## α-cristobalite SiO2(101) with 4.9 single silanols per nm², band of the C-H stretch of CH bonded to two C and Hf (8 modes per cell) at the reacting site after the step O-H* + Hf(MeCp)2Me(OMe) → O-Hf(MeCp)2Me* + MeOH, 1.6 nm² cell
rev-vdW-DF2 results
remark: such values missed their lab check in r2SCAN+rVV10; the product may have lower forms
mean harmonic wavenumber weighted by IR intensity: 3137 cm^-1